Simulation summary

crystal  case  method  remark  result
amorphous SiO2 with 4.1 OH per nm²  reaction [C4H10O2Si]H* + Ru(EtCp)2 → [C4H10O2Si]Ru(EtCp)* + EtCpH (Ru(EtCp)2 = bis(ethylcyclopentadienyl)ruthenium) at a full inhibitor layer of butyltrihydroxysilane (bound by Si(nBu)(OH)3 + H* → SiC4H11O2* + H2O; 2.8 per nm²), 1.45 nm² cell, gas at 10 Pa  transition-state theory on r²SCAN+rVV10  not checked against measurements; one patch of a glass that a learned potential made; the slab has a lower form; with estimated vibrations  log10 of the rate constant of desorption of the gaseous product in s⁻¹ (250 °C) 6.4; log10 of the reaction probability per collision (250 °C) -18.9
pristine Mo(110)  reaction C8H10N* + H2 → PhNMe2 + H* at a full inhibitor layer of N,N-dimethylaniline (bound by PhNMe2 → C8H10N* + ½ H2; 2.0 per nm²), surface cell area 1.54 nm², p = 10 Pa  transition-state theory on r²SCAN+rVV10  this method missed its lab check on layers' densities and losses  log10 of the rate constant of desorption of the gaseous product in s⁻¹ (250 °C) -7.1; log10 of the reaction probability per collision (250 °C) -19.4
bare TiN(100)  reaction [C4H9S]* + InMe3 → Me* + [C4H9S]InMe2 (InMe3 = trimethylindium) at a full inhibitor layer of butanethiol (bound by BuSH → C4H9S* + ½ H2; 5.6 per nm²), less one molecule per cell,, 1.78 nm² cell, gas at 10 Pa  transition-state theory on optB88-vdW//r²SCAN+rVV10  not checked against measurements; in the adsorbed product the ligand only bridges to the surface; the reference layer relaxed to a lower form; the separated products may be too high; with estimated vibrations  log10 of the rate constant of desorption of the gaseous product in s⁻¹ (250 °C) 6.1
clean TiC(100)  reaction [C4H9S]* + Ru(tmm)(CO)3 → [C4H9S]Ru(tmm)(CO)2* + CO (Ru(tmm)(CO)3 = tricarbonyl(trimethylenemethane)ruthenium) at a full inhibitor layer of butanethiol (bound by BuSH → C4H9S* + H*; 2.5 per nm²), less one molecule per cell,, surface cell area 1.21 nm², p = 10 Pa  transition-state theory on r²SCAN+rVV10  not checked against measurements; with estimated vibrations  log10 of the rate constant of desorption of the gaseous product in s⁻¹ (250 °C) 8.6; log10 of the reaction probability per collision (250 °C) -10.2
amorphous Si3N4 with 4.3 NH2 and 4.3 NH per nm²  reaction C8H18O3P* + H2O → OctPO3H2 + OH* at a full inhibitor layer of octylphosphonic acid (bound by OctPO3H2 + NH2* → PC8H18O3* + NH3; 4.3 per nm²), 1.16 nm² cell, gas at 10 Pa  transition-state theory on r²SCAN+rVV10  this method missed its lab check on layers' densities and losses; its edge-sharing tetrahedra may be unusually reactive; one patch of a glass that a learned potential made; the slab has a lower form  log10 of the rate constant of desorption of the gaseous product in s⁻¹ (250 °C) 3.3; log10 of the reaction probability per collision (250 °C) -13.6
pristine Cu(111)  reaction [C4H9S]* + MoO2Cl2 → Cl* + [C4H9S]MoO2Cl at a full inhibitor layer of butanethiol (bound by BuSH → C4H9S* + ½ H2; 6.1 per nm²), less one molecule per cell,, surface cell area 1.48 nm², p = 10 Pa  transition-state theory on rev-vdW-DF2//r²SCAN+rVV10  not checked against measurements; with estimated vibrations  log10 of the rate constant of desorption of the gaseous product in s⁻¹ (400 °C) 11.8
a-HfO<sub>2</sub> with a surface OH coverage of 6.7 per nm²  reaction O-H* + GaMe3 → O-GaMe2* + CH4 (GaMe3 = trimethylgallium) at a full inhibitor layer of aniline (bound by aniline + OH* → C6H6N* + H2O; 4.2 per nm²), less one molecule per cell,, surface cell area 1.19 nm², p = 10 Pa  transition-state theory on r²SCAN+rVV10  not checked against measurements; one patch of a glass that a learned potential made; with estimated vibrations  log10 of the rate constant of desorption of the gaseous product in s⁻¹ (250 °C) 12.1; log10 of the reaction probability per collision (250 °C) -5.2
(0001) surface of wurtzite CoO bearing 5.7 bridging OH groups per square nanometre, representing cobalt native oxide  reaction Ru(EtCp)2 → C14H17Ru* + H* (by C-H scission, and then H2O leaves to the gas; Ru(EtCp)2 = bis(ethylcyclopentadienyl)ruthenium) at a full inhibitor layer of 3-hexyne (bound by hexyne + H* → C6H11*; 2.8 per nm²), less one molecule per cell,, surface cell area 1.40 nm², p = 10 Pa  transition-state theory on r²SCAN+rVV10  not checked against measurements; with estimated vibrations  log10 of the rate constant of desorption of the gaseous product in s⁻¹ (250 °C) 7.9; log10 of the reaction probability per collision (250 °C) -12.6
a-Al<sub>2</sub>O<sub>3</sub> with a surface OH coverage of 7.2 per nm²  reaction C11H19O2* + H2 → Hthd + H* at a full inhibitor layer of 2,2,6,6-tetramethyl-3,5-heptanedione (enol) (bound by Hthd + OH* → C11H19O2* + H2O; 1.8 per nm²), surface cell area 1.11 nm², p = 10 Pa  transition-state theory on optB88-vdW//r²SCAN+rVV10  r2SCAN+rVV10 missed its lab check on layers' densities and losses; one patch of a glass that a learned potential made; the slab has a lower form  log10 of the rate constant of desorption of the gaseous product in s⁻¹ (250 °C) 10.4
pristine Ru(0001)  reaction [C5H6O2]H* + Hf(OtBu)4 → [C5H6O2]Hf(OtBu)3* + tBuOH (Hf(OtBu)4 = tetrakis(tert-butoxo)hafnium) at a full inhibitor layer of acetylacetone (enol) (bound by Hacac → C5H7O2* + ½ H2; 2.5 per nm²), surface cell area 1.57 nm², p = 10 Pa  transition-state theory on r²SCAN+rVV10  not checked against measurements; with estimated vibrations  log10 of the rate constant of desorption of the gaseous product in s⁻¹ (250 °C) 7.6; log10 of the reaction probability per collision (250 °C) -7.5
pristine W(110)  reaction C4H4N* + H2O → pyrrole + OH* at a full inhibitor layer of pyrrole (bound by pyrrole → C4H4N* + ½ H2; 4.7 per nm²), surface cell area 1.48 nm², p = 10 Pa  transition-state theory on r²SCAN+rVV10  this method missed its lab check on layers' densities and losses  log10 of the rate constant of desorption of the gaseous product in s⁻¹ (250 °C) 3.3; log10 of the reaction probability per collision (250 °C) -6.1
H/Si(110) (1 H on each first-layer Si)  reaction Mo(CO)6 → Mo(CO)5* + CO, surface cell area 1.25 nm², p = 10 Pa  transition-state theory on HSE06-D3(BJ)//r²SCAN+rVV10  not checked against measurements  log10 of the rate constant of desorption of the gaseous product in s⁻¹ (250 °C) 13.0
a-Ta<sub>2</sub>O<sub>5</sub> with a surface OH coverage of 4.7 per nm²  reaction [C2H3O2]H* + Ru(EtCp)2 → [C2H3O2]Ru(EtCp)* + EtCpH (Ru(EtCp)2 = bis(ethylcyclopentadienyl)ruthenium) at a full inhibitor layer of acetic acid (bound by AcOH + OH* → C2H3O2* + H2O; 3.9 per nm²), surface cell area 1.27 nm², p = 10 Pa  transition-state theory on HSE06-D3(BJ)//r²SCAN+rVV10  not checked against measurements; one patch of a glass that a learned potential made; the reference layer relaxed to a lower form; the slab has a lower form; with estimated vibrations  log10 of the rate constant of desorption of the gaseous product in s⁻¹ (250 °C) 11.4
hydroxylated m-ZrO<sub>2</sub>(-111) with 4.5 bridging OH/nm²  reaction [C4H10O3P]H* + Hf(NMe2)4 → [C4H10O3P]Hf(NMe2)3* + HNMe2 (Hf(NMe2)4 = tetrakis(dimethylamido)hafnium) at a full inhibitor layer of butylphosphonic acid (bound by BuPO3H2 + OH* → PC4H10O3* + H2O; 4.5 per nm²), less one molecule per cell,, surface cell area 1.33 nm², p = 10 Pa  transition-state theory on rev-vdW-DF2//r²SCAN+rVV10  not checked against measurements; a chelated product may be lower; the reference layer relaxed to a lower form; with estimated vibrations  log10 of the rate constant of desorption of the gaseous product in s⁻¹ (250 °C) 8.7